Relaxed structures from a DFT study of interstitial O near the interface of monoclinic HfO2(001) on amorphous SiO2

They can include metastable forms and reference structures, such as a clean host or a free molecule. Learned potentials proposed many of the starting structures, and made any amorphous part.

A periodic cell (Hf50O179Si39, charge -2), relaxed in r2SCAN:
268
Lattice="11.4649 0 0 0.1224 11.5557 0 0 0 26.6217" pbc="T T T"
O 10.491 1.801 0.091
O 0.524 4.06 0.052
O 2.881 8.632 0.09
O 7.932 8.832 0.129
O 3.451 11.305 0.102
O 1.175 6.731 0.21
O 6.124 4.151 0.307
O 2.78 2.273 0.521
O 0.591 9.29 0.515
O 7.451 0.238 0.624
O 9.649 5.267 0.559
Hf 5.676 11.389 0.668
O 5.447 7.001 0.779
Hf 3.529 6.767 0.943
Hf 9.996 9.004 0.965
Hf 0.774 2.221 1.21
Hf 7.74 4.488 1.229
Hf 9.124 0.774 1.389
Hf 4.705 3.175 1.378
Hf 2.396 10.079 1.546
Hf 0.133 5.577 1.576
Hf 6.817 7.984 1.682
O 1.182 0.3 1.779
O 8.297 2.681 1.795
O 3.593 4.884 1.756
O 5.841 9.723 1.895
O 10.633 7.345 2.014
O 5.465 1.439 2.368
O 10.126 10.685 2.399
O 0.912 3.762 2.541
O 7.744 6.158 2.463
O 3.281 8.349 2.576
O 10.809 1.743 2.739
O 8.611 8.664 2.734
O 6.293 4.019 2.826
O 1.672 6.267 2.831
O 3.84 10.957 2.794
O 3.54 2.846 3.241
O 10.338 5.115 3.249
O 8.141 0.556 3.286
O 1.238 9.728 3.281
O 5.892 7.58 3.512
Hf 7.138 2.29 3.682
Hf 2.615 4.613 3.7
Hf 9.495 6.966 3.714
Hf 0.331 11.554 3.655
Hf 4.829 9.347 3.753
Hf 3.971 1.046 4.033
Hf 1.768 7.927 4.137
Hf 8.665 10.299 4.098
Hf 10.858 3.349 4.155
Hf 6.316 5.683 4.176
O 1.93 0.785 4.413
O 8.85 3.039 4.502
O 4.317 5.39 4.478
O 6.65 10.035 4.458
O 11.223 7.554 4.576
O 5.864 1.312 5.037
O 1.307 3.63 5.104
O 8.218 5.923 5.119
O 10.544 10.546 5.051
O 3.644 8.244 5.168
O 11.144 1.463 5.346
O 6.596 3.777 5.392
O 2.059 6.073 5.426
O 8.945 8.382 5.384
O 4.37 10.719 5.359
O 3.592 2.034 5.916
O 1.359 8.964 5.934
O 8.277 11.29 5.935
O 10.495 4.37 5.972
O 5.954 6.58 6.065
Hf 1.586 1.73 6.296
Hf 6.276 10.954 6.306
Hf 8.475 4.049 6.355
Hf 3.922 6.351 6.389
Hf 10.845 8.613 6.357
Hf 9.9 0.409 6.723
Hf 5.315 2.743 6.725
Hf 0.77 5.056 6.8
Hf 7.698 7.34 6.798
Hf 3.103 9.646 6.758
O 2.132 11.439 7.047
O 8.96 2.227 7.131
O 4.358 4.525 7.142
O 6.706 9.116 7.103
O 11.312 6.851 7.245
O 6.206 1.041 7.661
O 1.651 3.345 7.716
O 10.88 10.269 7.655
O 8.573 5.648 7.77
O 4.002 7.949 7.775
O 4.776 10.514 7.944
O 0.096 1.284 7.962
O 7.015 3.622 8.003
O 9.347 8.19 8.045
O 2.442 5.913 8.052
O 8.826 0.076 8.533
O 2.007 9.297 8.524
O 4.282 2.431 8.553
O 11.16 4.705 8.634
O 6.671 7.033 8.697
Hf 7.909 1.869 8.92
Hf 1.084 11.112 8.899
Hf 3.32 4.209 8.995
Hf 5.664 8.804 8.96
Hf 10.226 6.513 9.092
Hf 4.695 0.595 9.301
Hf 0.16 2.891 9.392
Hf 9.381 9.824 9.384
Hf 7.102 5.202 9.454
Hf 2.492 7.551 9.481
O 2.697 0.26 9.675
O 7.386 9.544 9.73
O 9.632 2.438 9.868
O 5.094 4.892 9.865
O 0.527 7.093 9.94
O 11.263 10.131 10.221
O 6.584 0.837 10.259
O 2.027 3.173 10.312
O 8.972 5.357 10.387
O 4.434 7.732 10.398
O 7.326 3.286 10.547
O 5.127 10.229 10.525
O 0.455 0.992 10.57
O 2.831 5.603 10.647
O 9.688 7.918 10.738
O 4.31 1.606 11.083
O 2.113 8.828 11.129
O 8.967 10.95 11.153
O 11.252 3.853 11.27
O 6.721 6.1 11.541
Hf 2.305 1.21 11.561
Hf 9.21 3.622 11.611
Hf 7.052 10.465 11.622
Hf 4.71 5.911 11.656
Hf 0.106 8.234 11.749
Hf 6.122 2.188 11.816
Hf 3.858 9.461 11.927
Hf 10.754 11.527 11.87
Hf 1.547 4.596 12.066
O 7.497 8.758 12.374
O 3.009 11.132 12.353
O 4.998 3.848 12.488
Hf 8.402 7.032 12.455
O 1.469 6.865 12.591
O 10.977 9.817 12.73
O 9.633 1.66 12.801
O 7.214 0.671 12.881
O 2.536 2.89 12.865
O 4.022 7.691 13.001
O 7.601 3.071 13.059
O 9.342 4.942 13.091
O 5.447 10.523 13.096
O 0.686 0.634 13.181
O 10.483 7.056 13.183
O 3.287 5.388 13.279
O 4.76 1.594 13.617
Si 3.994 3.11 13.575
Si 2.723 6.882 13.62
Si 8.248 1.707 13.67
O 0.455 4.771 13.663
Si 10.567 5.57 13.993
Si 5.023 0.048 14.277
O 1.592 9.815 14.296
O 8.092 6.961 14.4
Si 0.837 11.283 14.527
O 3.906 3.567 15.065
O 2.323 7.418 15.078
O 3.935 11.009 15.115
O 10.806 11.037 15.139
O 8.212 1.681 15.283
O 6.151 0.274 15.385
O 8.958 9.168 15.524
O 10.344 5.36 15.559
Si 1.597 8.784 15.587
O 1.562 0.433 15.727
Si 8.29 7.699 15.831
O 11.508 8.634 15.947
Si 10.343 9.773 16.089
Si 6.884 1.421 16.253
O 6.017 2.791 16.384
Si 2.914 11.123 16.363
Si 4.624 3.649 16.513
O 6.833 7.838 16.479
O 2.428 9.607 16.716
O 4.81 5.205 16.817
O 9.191 7.001 16.985
Si 10.41 5.919 17.123
O 0.427 6.433 17.378
O 3.567 2.968 17.5
O 3.436 0.342 17.602
O 10.207 10.207 17.607
O 7.159 0.827 17.716
O 4.604 7.733 17.669
Si 6.101 8.331 17.824
O 6.342 9.926 17.857
Si 4.152 6.184 17.991
O 2.619 5.956 18.143
O 10.068 4.801 18.287
Si 3.07 1.732 18.391
O 1.497 1.759 18.66
Si 7.013 11.113 18.736
Si 1.173 6.574 18.925
O 10.652 0.551 19.226
O 6.677 7.754 19.242
Si 10.066 10.648 19.172
O 5.026 5.694 19.282
O 8.438 10.784 19.409
O 11.257 7.465 19.514
O 3.963 1.79 19.719
Si 10.825 4.484 19.733
O 0.811 5.146 19.739
Si 0.338 1.521 19.791
O 2.028 7.739 19.756
O 5.886 11.403 19.857
O 11.034 2.904 20.021
Si 6.176 6.466 20.079
O 10.751 9.716 20.239
Si 0.672 8.631 20.343
O 7.421 5.488 20.355
O 1.727 10.051 20.372
Si 4.74 0.77 20.696
O 9.854 4.882 21.002
O 1.1 0.963 21.13
O 5.523 6.83 21.539
Si 2.077 11.144 21.461
O 3.701 11.525 21.507
O 5.768 1.667 21.579
Si 8.374 5.001 21.559
O 5.218 4.181 21.989
O 0.586 8.327 22.017
O 7.745 3.566 22.118
Si 6.244 2.981 22.356
Si 5.036 5.687 22.562
O 8.299 6.119 22.776
O 1.632 10.578 22.964
O 3.542 5.804 23.11
Si 0.726 9.245 23.295
O 6.078 2.503 23.922
O 5.967 5.785 23.899
O 10.754 9.706 23.936
Si 7.367 6.54 24.031
O 10.15 0.637 24.316
O 7.106 8.111 24.301
O 11.238 2.945 24.416
O 1.692 4.677 24.375
O 8.273 10.381 24.506
O 3.546 1.403 24.592
Si 3.212 5.157 24.553
O 1.33 8.394 24.579
O 10.669 5.452 24.773
Si 9.826 10.692 24.766
Si 4.815 2.42 24.896
O 4.105 3.86 24.972
Si 0.316 4.328 25.056
Si 11.097 1.561 25.187
Si 7.272 9.382 25.296
O 8.098 5.976 25.391
O 1.133 1.048 25.684
O 3.449 6.198 25.717
O 5.939 10.172 25.725
Si 9.66 6.172 25.797
Si 2.767 1.071 25.971
O 10.114 7.681 26.029
Si 1.382 8.211 26.159
O 5.22 1.81 26.375
O 9.973 10.725 26.403

A periodic cell (Hf50O179Si39), relaxed in r2SCAN:
268
Lattice="11.4649 0 0 0.1224 11.5557 0 0 0 26.6217" pbc="T T T"
O 10.512 1.792 0.135
O 0.534 4.123 0.072
O 2.896 8.655 0.092
O 7.952 8.806 0.071
O 3.443 11.336 0.097
O 1.189 6.764 0.207
O 6.091 4.181 0.331
O 9.695 5.545 0.436
O 2.784 2.313 0.512
O 0.612 9.339 0.548
O 7.457 0.204 0.654
O 5.474 7.023 0.713
Hf 5.675 11.402 0.715
Hf 3.572 6.789 0.936
Hf 10.005 9.061 0.982
Hf 0.782 2.235 1.232
Hf 7.724 4.442 1.235
Hf 9.11 0.797 1.43
Hf 4.703 3.184 1.415
Hf 0.211 5.604 1.602
Hf 2.419 10.106 1.56
Hf 6.839 7.974 1.662
O 1.208 0.33 1.795
O 3.6 4.913 1.771
O 8.206 2.617 1.872
O 10.605 7.336 1.945
O 5.868 9.708 1.894
O 5.455 1.426 2.385
O 7.752 6.145 2.444
O 10.143 10.689 2.399
O 0.933 3.77 2.558
O 3.292 8.349 2.571
O 8.621 8.666 2.717
O 10.811 1.754 2.75
O 1.681 6.279 2.846
O 3.877 10.955 2.783
O 6.247 3.995 2.863
O 10.315 5.098 3.169
O 8.15 0.536 3.326
O 3.534 2.846 3.251
O 1.26 9.745 3.288
O 5.888 7.556 3.477
Hf 0.217 0.009 3.666
Hf 7.14 2.284 3.713
Hf 2.629 4.613 3.721
Hf 9.49 6.955 3.691
Hf 4.85 9.333 3.751
Hf 3.978 1.041 4.045
Hf 1.783 7.943 4.141
Hf 8.67 10.284 4.115
Hf 10.861 3.358 4.157
Hf 6.321 5.67 4.171
O 1.942 0.779 4.422
O 8.861 3.04 4.513
O 4.326 5.382 4.496
O 11.225 7.557 4.538
O 6.66 10.008 4.471
O 5.861 1.293 5.059
O 1.311 3.632 5.114
O 8.227 5.919 5.105
O 10.555 10.544 5.052
O 3.658 8.24 5.167
O 11.152 1.467 5.343
O 6.609 3.768 5.409
O 2.068 6.075 5.428
O 8.952 8.372 5.372
O 4.375 10.713 5.353
O 3.597 2.042 5.92
O 1.366 8.961 5.93
O 10.501 4.398 5.951
O 8.285 11.274 5.951
O 5.964 6.582 6.057
Hf 1.595 1.731 6.296
Hf 10.851 8.611 6.34
Hf 6.28 10.95 6.309
Hf 8.486 4.049 6.357
Hf 3.935 6.348 6.39
Hf 9.91 0.408 6.718
Hf 5.323 2.738 6.733
Hf 0.781 5.057 6.795
Hf 7.705 7.336 6.79
Hf 3.114 9.645 6.752
O 2.142 11.436 7.045
O 8.977 2.23 7.137
O 6.715 9.108 7.106
O 4.373 4.525 7.153
O 11.32 6.851 7.233
O 10.887 10.264 7.647
O 6.219 1.037 7.673
O 1.658 3.345 7.722
O 8.582 5.646 7.774
O 4.011 7.947 7.777
O 4.785 10.511 7.94
O 0.106 1.283 7.956
O 7.025 3.618 8.011
O 9.355 8.187 8.032
O 2.45 5.91 8.053
O 8.842 0.079 8.534
O 2.014 9.291 8.516
O 4.285 2.422 8.556
O 11.155 4.7 8.626
O 6.674 7.024 8.694
Hf 7.92 1.866 8.916
Hf 1.095 11.105 8.883
Hf 3.328 4.201 8.988
Hf 5.675 8.797 8.952
Hf 10.236 6.51 9.072
Hf 4.712 0.588 9.297
Hf 0.168 2.887 9.38
Hf 7.106 5.197 9.447
Hf 9.389 9.822 9.361
Hf 2.503 7.548 9.463
O 2.713 0.242 9.675
O 7.399 9.535 9.726
O 9.645 2.434 9.878
O 5.1 4.882 9.872
O 0.536 7.095 9.924
O 11.27 10.117 10.21
O 6.601 0.83 10.264
O 2.031 3.166 10.312
O 8.972 5.38 10.415
O 4.438 7.724 10.402
O 0.466 0.983 10.549
O 7.341 3.285 10.55
O 5.143 10.223 10.521
O 2.836 5.593 10.65
O 9.695 7.918 10.725
O 4.325 1.607 11.083
O 2.121 8.836 11.115
O 8.976 10.946 11.144
O 11.261 3.862 11.268
Hf 2.319 1.199 11.536
O 6.72 6.102 11.529
Hf 9.223 3.618 11.604
Hf 4.715 5.91 11.645
Hf 7.068 10.452 11.609
Hf 0.124 8.249 11.712
Hf 6.139 2.185 11.807
Hf 10.758 11.528 11.837
Hf 3.864 9.458 11.912
Hf 1.563 4.582 12.043
Hf 8.422 7.018 12.37
O 7.53 8.745 12.366
O 3.038 11.137 12.365
O 5.012 3.841 12.503
O 1.471 6.878 12.582
O 11.012 9.829 12.718
O 9.648 1.65 12.804
O 7.22 0.658 12.89
O 2.542 2.877 12.853
O 4.018 7.706 13.016
O 0.707 0.66 13.145
O 7.614 3.064 13.063
O 9.364 4.926 13.106
O 5.471 10.492 13.098
O 10.492 7.065 13.162
O 3.292 5.388 13.288
O 4.782 1.576 13.618
Si 4 3.08 13.553
Si 2.723 6.882 13.604
Si 8.259 1.696 13.658
O 0.488 4.776 13.668
Si 10.6 5.585 13.942
Si 5.04 0.029 14.254
O 8.082 6.927 14.35
O 1.611 9.83 14.269
Si 0.846 11.299 14.468
O 3.875 3.491 15.065
O 2.304 7.408 15.081
O 3.941 11 15.097
O 10.799 11.045 15.055
O 8.214 1.668 15.282
O 6.145 0.24 15.403
O 10.427 5.42 15.544
Si 1.601 8.801 15.537
O 8.946 9.138 15.524
O 1.544 0.428 15.709
Si 8.218 7.684 15.748
O 11.508 8.641 15.916
Si 10.344 9.785 15.985
Si 6.897 1.386 16.242
Si 2.908 11.122 16.318
O 6.01 2.747 16.425
O 6.752 7.874 16.379
Si 4.614 3.591 16.483
O 4.778 5.177 16.738
O 2.413 9.608 16.702
O 9.016 6.928 16.972
Si 10.25 5.893 17.076
O 3.554 2.992 17.534
O 10.233 10.321 17.49
O 3.437 0.332 17.571
O 0.125 6.636 17.597
O 4.561 7.728 17.627
O 7.212 0.788 17.71
Si 6.078 8.321 17.762
Si 4.181 6.165 17.884
O 6.335 9.904 17.869
O 2.597 6.011 18.051
O 10.023 4.706 18.199
Si 3.102 1.704 18.38
O 1.524 1.722 18.691
Si 7.047 11.082 18.72
Si 1.208 6.399 18.763
Si 10.084 10.589 19.061
O 4.923 5.665 19.229
O 6.644 7.671 19.152
O 10.762 0.383 19.43
O 8.487 10.69 19.375
O 1.391 7.735 19.636
O 4.005 1.743 19.701
Si 10.721 4.4 19.663
O 0.668 5.199 19.704
Si 0.399 1.486 19.837
O 10.787 9.39 19.904
O 5.961 11.38 19.877
O 11.025 2.852 19.968
Si 6.117 6.408 20.015
O 7.344 5.397 20.248
Si 0.77 8.941 20.49
O 1.849 10.162 20.451
Si 4.85 0.8 20.695
O 9.79 4.892 20.895
O 1.198 1.035 21.197
O 5.887 1.721 21.511
Si 8.312 5.038 21.494
O 5.464 6.801 21.457
O 3.701 0.024 21.573
Si 2.217 11.276 21.587
O 5.228 4.179 22.006
O 0.592 8.504 22.046
O 7.767 3.636 22.158
Si 6.279 3.005 22.389
Si 5.04 5.692 22.562
O 8.257 6.29 22.553
O 1.729 10.651 23.023
O 3.551 5.818 23.115
Si 0.763 9.371 23.402
O 6.034 5.859 23.833
O 6.106 2.456 23.914
Si 7.392 6.706 23.877
O 10.775 9.844 23.906
O 7.048 8.252 24.17
O 10.125 0.718 24.333
O 11.189 3.015 24.448
O 1.755 4.573 24.382
O 8.278 10.436 24.499
O 3.561 1.438 24.597
Si 3.242 5.141 24.565
O 1.353 8.461 24.601
O 10.846 5.604 24.695
Si 9.811 10.776 24.792
Si 4.853 2.421 24.917
O 4.208 3.89 24.928
Si 0.348 4.367 25.075
O 8.261 6.214 25.145
Si 11.08 1.627 25.22
Si 7.26 9.435 25.28
Si 9.786 6.414 25.577
O 1.135 1.101 25.655
O 3.439 6.2 25.711
O 5.936 10.211 25.734
O 10.264 7.881 25.905
Si 2.767 1.107 25.974
Si 1.385 8.252 26.198
O 5.241 1.822 26.394
O 9.984 10.764 26.409
O 9.313 4.183 26.57

A periodic cell (Hf50O179Si39, charge -2), relaxed in r2SCAN:
268
Lattice="11.4649 0 0 0.1224 11.5557 0 0 0 26.6217" pbc="T T T"
O 0.566 3.892 0.021
O 3.038 8.754 0.017
O 10.467 1.799 0.064
O 3.478 11.337 0.133
O 7.868 9.033 0.171
O 5.995 4.183 0.274
O 0.616 9.261 0.418
O 7.441 0.322 0.549
O 2.767 2.279 0.522
O 9.574 5.17 0.596
O 5.623 7.062 0.565
Hf 5.681 11.425 0.623
O 1.603 6.922 0.678
Hf 9.994 8.945 0.845
Hf 3.705 6.8 0.879
Hf 7.68 4.532 1.135
Hf 0.752 2.226 1.201
Hf 9.114 0.794 1.361
Hf 4.656 3.192 1.386
Hf 0.166 5.564 1.403
Hf 2.406 10.082 1.533
Hf 6.843 8.031 1.661
O 1.169 0.267 1.773
O 8.23 2.706 1.772
O 3.612 4.972 1.792
O 10.617 7.313 1.913
O 5.793 9.749 1.863
O 5.425 1.432 2.344
O 7.707 6.152 2.446
O 10.098 10.694 2.387
O 0.913 3.736 2.537
O 3.274 8.31 2.55
O 10.772 1.735 2.726
O 8.628 8.642 2.706
O 6.237 4.023 2.808
O 3.791 10.937 2.829
O 1.51 6.181 3.011
O 8.088 0.54 3.248
O 3.5 2.842 3.228
O 10.321 5.094 3.208
O 1.213 9.695 3.249
O 5.816 7.548 3.425
Hf 7.127 2.298 3.622
Hf 9.512 6.914 3.63
Hf 0.308 11.526 3.607
Hf 2.577 4.625 3.709
Hf 4.802 9.333 3.726
Hf 3.946 1.052 4.008
Hf 8.664 10.286 4.045
Hf 10.845 3.365 4.099
Hf 6.298 5.679 4.132
Hf 1.74 7.894 4.095
O 1.906 0.775 4.41
O 6.638 9.992 4.441
O 8.832 3.026 4.489
O 4.301 5.377 4.505
O 11.185 7.572 4.552
O 5.84 1.309 5.017
O 10.525 10.527 5.035
O 1.278 3.623 5.115
O 8.202 5.915 5.092
O 3.625 8.232 5.155
O 11.121 1.449 5.334
O 6.576 3.777 5.379
O 8.918 8.38 5.379
O 4.36 10.704 5.359
O 2.057 6.067 5.491
O 3.57 2.041 5.905
O 1.34 8.956 5.92
O 8.262 11.302 5.896
O 10.477 4.378 5.951
O 5.949 6.614 6.029
Hf 1.56 1.723 6.258
Hf 8.465 4.047 6.306
Hf 10.825 8.609 6.316
Hf 6.27 10.949 6.261
Hf 3.925 6.343 6.373
Hf 9.883 0.404 6.674
Hf 5.301 2.734 6.687
Hf 3.083 9.633 6.72
Hf 0.751 5.045 6.778
Hf 7.694 7.338 6.752
O 2.116 11.431 7.043
O 8.953 2.227 7.127
O 6.711 9.123 7.111
O 4.364 4.524 7.16
O 11.289 6.842 7.237
O 6.197 1.041 7.646
O 10.858 10.273 7.638
O 1.637 3.342 7.724
O 8.558 5.647 7.76
O 3.987 7.952 7.772
O 4.767 10.51 7.936
O 0.079 1.282 7.954
O 7.003 3.619 7.99
O 2.434 5.904 8.079
O 9.333 8.184 8.05
O 8.793 0.065 8.509
O 4.265 2.414 8.544
O 1.986 9.283 8.513
O 11.129 4.691 8.634
O 6.637 7.015 8.682
Hf 7.896 1.864 8.881
Hf 5.654 8.796 8.925
Hf 1.069 11.098 8.86
Hf 3.307 4.193 8.973
Hf 10.215 6.503 9.059
Hf 4.691 0.582 9.267
Hf 9.362 9.831 9.338
Hf 0.148 2.878 9.364
Hf 7.089 5.191 9.406
Hf 2.477 7.541 9.443
O 2.692 0.231 9.675
O 7.382 9.502 9.748
O 9.62 2.421 9.877
O 5.086 4.88 9.874
O 0.509 7.095 9.927
O 6.574 0.819 10.246
O 11.235 10.108 10.202
O 2.006 3.152 10.317
O 8.94 5.356 10.397
O 4.407 7.716 10.401
O 7.311 3.278 10.53
O 5.123 10.211 10.517
O 0.445 0.972 10.551
O 2.813 5.574 10.656
O 9.671 7.88 10.767
O 4.304 1.596 11.08
O 2.086 8.832 11.12
O 8.95 10.948 11.138
O 11.237 3.86 11.271
Hf 2.303 1.189 11.522
Hf 9.197 3.624 11.579
Hf 4.701 5.909 11.626
O 6.705 6.12 11.559
Hf 7.045 10.438 11.601
Hf 0.096 8.231 11.715
Hf 6.117 2.178 11.78
Hf 10.736 11.516 11.826
Hf 3.83 9.452 11.894
Hf 1.541 4.568 12.037
Hf 8.405 7.024 12.404
O 7.535 8.76 12.418
O 3.011 11.131 12.375
O 4.995 3.83 12.495
O 1.448 6.86 12.576
O 10.991 9.822 12.72
O 9.627 1.631 12.806
O 7.188 0.653 12.88
O 2.525 2.867 12.859
O 7.595 3.059 13.044
O 3.985 7.72 13.025
O 9.347 4.919 13.109
O 5.443 10.482 13.094
O 0.674 0.639 13.159
O 10.482 7.055 13.218
O 3.283 5.385 13.283
Si 3.986 3.078 13.548
O 4.761 1.572 13.628
Si 8.232 1.69 13.64
Si 2.701 6.872 13.595
O 0.474 4.764 13.682
Si 10.58 5.558 13.968
Si 5.016 0.02 14.245
O 1.577 9.797 14.282
O 8.094 6.929 14.409
Si 0.814 11.267 14.471
O 3.88 3.515 15.059
O 2.272 7.375 15.081
O 3.919 11.006 15.104
O 10.776 11.014 15.083
O 8.179 1.664 15.269
O 6.128 0.209 15.395
Si 1.583 8.769 15.55
O 10.394 5.338 15.577
O 8.933 9.138 15.621
O 1.511 0.389 15.723
Si 8.249 7.659 15.818
O 11.499 8.623 15.976
Si 10.344 9.777 16.048
Si 6.875 1.357 16.234
Si 2.885 11.094 16.324
O 5.969 2.701 16.444
Si 4.58 3.556 16.499
O 6.793 7.806 16.489
O 2.423 9.568 16.699
O 4.769 5.124 16.82
O 9.1 6.921 17.021
Si 10.292 5.833 17.116
O 3.489 2.933 17.506
O 10.277 10.337 17.548
O 3.386 0.288 17.6
O 0.237 6.499 17.562
O 7.211 0.76 17.699
O 4.593 7.681 17.715
Si 6.101 8.298 17.846
O 6.316 9.892 17.894
Si 4.25 6.113 18.001
O 2.677 5.945 18.243
O 10.023 4.718 18.31
Si 3.059 1.667 18.399
Si 7.034 11.077 18.733
O 1.49 1.693 18.753
Si 1.236 6.358 18.822
Si 10.077 10.592 19.12
O 5.086 5.633 19.293
O 6.678 7.718 19.256
O 8.471 10.68 19.387
O 10.724 0.396 19.513
O 1.343 7.751 19.611
O 3.986 1.734 19.7
Si 10.709 4.414 19.795
O 0.654 5.218 19.806
Si 0.383 1.478 19.927
O 5.958 11.402 19.889
O 10.76 9.393 19.973
O 11.035 2.858 20.058
Si 6.192 6.449 20.146
O 7.455 5.518 20.448
Si 0.751 8.922 20.534
O 1.831 10.142 20.482
Si 4.832 0.807 20.714
O 9.816 4.888 21.056
O 1.189 0.994 21.268
O 5.841 1.751 21.526
O 5.455 6.858 21.534
O 3.695 0.003 21.577
Si 2.215 11.23 21.643
Si 8.352 5.04 21.722
O 5.236 4.245 21.985
O 0.607 8.445 22.074
O 7.749 3.59 22.207
Si 6.232 3.04 22.409
Si 5.003 5.73 22.618
O 8.227 6.182 22.871
O 3.477 5.846 23.05
O 1.776 10.55 23.064
Si 0.811 9.261 23.468
O 5.985 2.524 23.923
O 5.91 5.834 23.945
O 10.846 9.761 23.993
Si 7.327 6.548 24.21
O 10.187 0.669 24.29
O 1.502 4.873 24.262
O 11.435 2.937 24.392
O 7.074 8.135 24.368
O 8.325 10.375 24.448
O 10.077 4.96 24.533
Si 3.039 5.2 24.492
O 3.491 1.381 24.583
O 1.409 8.29 24.616
O 3.929 3.865 24.829
Si 9.849 10.749 24.787
Si 4.705 2.459 24.893
Si 0.14 4.489 25.07
Si 11.138 1.612 25.175
Si 7.271 9.456 25.294
O 7.999 5.948 25.556
O 5.936 10.292 25.615
O 1.12 0.956 25.71
O 3.405 6.215 25.654
Si 9.731 6.052 25.763
O 9.787 7.714 25.931
Si 2.739 1.068 25.993
O 11.446 6.025 25.963
Si 1.552 8.173 26.232
O 5.158 1.856 26.351
O 9.986 10.761 26.404
